DFT results

- NaCuHg$_2$F$_8$ (Cmmm): r2SCAN meta-GGA electron effective mass 4.00 m0